Computed values

With r²SCAN, we obtain for La2Y3In4 (P21/c) a shear modulus of 31.0 GPa, a Young's modulus of 78.2 GPa, a negative ratio of transverse to axial strain of 0.26, a ρ of 6.03 g cm⁻³, a bulk modulus of elasticity of 55.0 GPa and a universal anisotropy of 0.43.
With r²SCAN, we obtain for La2NiIr (Amm2) a shear modulus of 19.3 GPa, a Young's modulus of 53.4 GPa, a negative ratio of transverse to axial strain of 0.38, a ρ of 9.38 g cm⁻³, a bulk modulus of elasticity of 73.5 GPa and a universal anisotropy of 0.97.